Calculated properties

Q: What does LDA give for a neutral vacancy on the germanium sublattice in GeBi2Te4 in R3m, #160 (28-atom supercell, elemental reference states) (remark: doubtful: it includes the strain energy of another functional's geometry)?
A: The defect formation energy is 1.39 eV.

Q: What does PBEsol give for a neutral Sb-on-Sc antisite in ScPdSb in Imm2 (under +0.75% of biaxial strain in the (110) plane (on the ordered crystal's own axes), 24-atom cell, from the pure elements)?
A: The defect formation energy is 2.94 eV.

Q: What does PBE give for a neutral N interstitial in rock-salt GaN in Fm-3m (32-atom cell, Ga-rich)?
A: The defect formation energy is 3.20 eV.

Task: estimate the PBE result for a neutral Be-on-Zn antisite in Be3ZnO4 in Amm2 (32-atom cell, from the pure elements).
Answer: defect formation energy -3.01 eV

Task: estimate the SevenNet-0 (machine-learned potential) result for a neutral O vacancy (site 4 of 5) in B-type Sc2O3 in C2/m (30-atom cell, O-rich).
Answer: defect formation energy 6.72 eV

Q: What does r2SCAN give for a neutral Li interstitial in Mg2Zn5O7 in R3m (42-atom cell, from the pure elements)?
A: The defect formation energy is -0.15 eV.

Task: estimate the LDA result for neutral nitrogen at an interstitial site in CoNiSi4 in Pmmn, #59 (24-atom supercell, elemental reference states) (remark: doubtful: it includes the strain energy of another functional's geometry).
Answer: defect formation energy 0.98 eV

Task: estimate the rSCAN result for a neutral Ge interstitial in Ge3Si3N8 in P-6 (28-atom cell, from the pure elements) (remark: doubtful: it includes the strain energy of another functional's geometry).
Answer: defect formation energy 5.67 eV

Task: estimate the r2SCAN result for a neutral vacancy on the iron sublattice in FeNi3B4 in Pm, #6 (32-atom supercell, elemental reference states) (remark: doubtful: it includes the strain energy of another functional's geometry).
Answer: defect formation energy 1.83 eV

Q: What does PBEsol give for a neutral S vacancy in Zr2N2S in P63/mmc (40-atom cell, from the pure elements)?
A: The defect formation energy is 3.71 eV.

Task: estimate the PET-OMat-S (machine-learned potential) result for a neutral Cd-on-Zn antisite (next to 1 S and 3 Se) in CdZnSSe in P3m1 (32-atom cell, from the pure elements).
Answer: defect formation energy 0.32 eV

Q: What does PET-OMat-S+D3(BJ) (machine-learned potential) give for a neutral Sb-on-S antisite in paraelectric SbSI in Pnma (24-atom cell, from the pure elements)?
A: The defect formation energy is 1.58 eV.

Task: estimate the r2SCAN result for a neutral Mg-on-Mn antisite in MgMnO3 in R-3 (40-atom cell, from the pure elements).
Answer: defect formation energy 2.63 eV

Q: What does MACE-MPA-0 (machine-learned potential) give for a neutral vacancy on the oxygen sublattice (site 5 of 6) in HfZr3O8 in Pmm2, #25 (24-atom supercell, elemental reference states)?
A: The defect formation energy is 5.68 eV.

Q: What does SevenNet-0 (machine-learned potential) give for neutral fluorine at an interstitial site in SnGe3Se2Te2 in P1, #1 (32-atom supercell, elemental reference states) (remark: doubtful)?
A: The defect formation energy is -2.26 eV.

Task: estimate the PBE+D3(BJ) result for a neutral selenium-on-sulfur antisite defect (site 2 of 3) in TiMoS3Se in P3m1, #156 (24-atom supercell, elemental reference states).
Answer: defect formation energy 0.43 eV

Q: What does PBE+D3(BJ) give for a neutral Sn vacancy in a sheet of SnO (36-atom cell, O-rich) (remark: doubtful: it includes the strain energy of another functional's geometry)?
A: The defect formation energy is 1.27 eV.

Q: What does SCAN give for a neutral vacancy on the oxygen sublattice (site 1 of 4) in Sn2GeSiO8 in Cmm2, #35 (24-atom supercell, elemental reference states) (remark: doubtful: it includes the strain energy of another functional's geometry)?
A: The defect formation energy is 4.48 eV.

Q: What does PBEsol give for a neutral O vacancy (site 2 of 2) in YInO3 in R32 (30-atom cell, from the pure elements)?
A: The defect formation energy is 4.34 eV.

Task: estimate the SevenNet-l3i5 (machine-learned potential) result for a neutral vacancy on the silicon sublattice in hR3-CaSi2 (48-atom supercell at -1.2% equibiaxial strain parallel to (0001), Si-rich growth conditions).
Answer: defect formation energy 2.08 eV

Q: What does PBE give for a neutral vacancy on the scandium sublattice (site 2 of 2) in Sc3Al2N5 in R-3m, #166 (40-atom supercell, elemental reference states)?
A: The defect formation energy is 9.12 eV.

Q: What does PET-OMat-S (machine-learned potential) give for a neutral N vacancy in Ti3CN2 in P-3m1 (24-atom cell, from the pure elements)?
A: The defect formation energy is 2.75 eV.

Q: What does PET-MAD-S 1.6+D3(BJ) (machine-learned potential) give for a neutral sulfur-on-selenium antisite defect (site 1 of 3) in Mo2SSe3 in P3m1, #156 (24-atom supercell, elemental reference states)?
A: The defect formation energy is -0.48 eV.

Q: What does PET-OMat-S (machine-learned potential) give for a neutral vacancy on the tantalum sublattice (site 1 of 2) in Ta3TiC4 in Pmmm, #47 (32-atom supercell, elemental reference states)?
A: The defect formation energy is 4.31 eV.

Q: What does optB88-vdW give for a neutral carbon-on-silicon antisite defect (next to 1 C) in Si7C in P-43m, #215 (supercell size: 32 atoms, chemical potential limit: Si-rich) (remark: doubtful: it includes the strain energy of another functional's geometry)?
A: The defect formation energy is 0.68 eV.

Task: estimate the PET-OMat-S (machine-learned potential) result for a neutral niobium-on-lutetium antisite defect (site 2 of 2) in Lu2TaNbO8 in P2, #3 (24-atom supercell, elemental reference states).
Answer: defect formation energy 5.36 eV

Task: estimate the WC result for a neutral vacancy on the gold sublattice (next to 1 Au and 2 Sb) in La2Au3Sb in Pmm2, #25 (+1% biaxial epitaxial strain on (001) (ordered-phase indexing), 24-atom simulation cell, elemental phases as reference) (remark: doubtful: it includes the strain energy of another functional's geometry).
Answer: defect formation energy 1.32 eV

Task: estimate the SevenNet-l3i5 (machine-learned potential) result for a neutral vacancy on the tantalum sublattice in rhombohedral double perovskite Ba2BiTaO6 (40-atom supercell, elemental reference states).
Answer: defect formation energy 11.29 eV

Task: estimate the r2SCAN result for a neutral aluminum interstitial in Ga2AlAsSb2 in Cm, #8 (36-atom supercell, elemental reference states) (remark: doubtful: it includes the strain energy of another functional's geometry).
Answer: defect formation energy 1.43 eV

Q: What does PBE give for a neutral vacancy on the indium sublattice in InGaAl2O6 in R3, #146 (40-atom supercell, elemental reference states)?
A: The defect formation energy is 7.37 eV.

Q: What does PET-OMat-S (machine-learned potential) give for a neutral palladium interstitial in EuCoPdAl9 in P-6m2, #187 (24-atom supercell, elemental reference states)?
A: The defect formation energy is -0.57 eV.

Task: estimate the PBEsol result for a neutral W vacancy in WN in P63mc (36-atom cell, W-rich).
Answer: defect formation energy 2.31 eV